Q: What does r2SCAN+rVV10 give for K2Cu3S2Cl (space group R-3m, no. 166)?
A: The B0 is 19 GPa.

Task: estimate the DFT-r2SCAN result for MgZn4O5 (space group I4/m).
Answer: B0 187 GPa

Task: estimate the DFT-r2SCAN result for scandium iridium oxide (Sc6IrO12) (space group R-3, no. 148).
Answer: B0 178 GPa

Task: estimate the r2SCAN+U result for silver nickel manganese oxide (Ag2NiMnO4) (space group P2/m, no. 10).
Answer: B0 153 GPa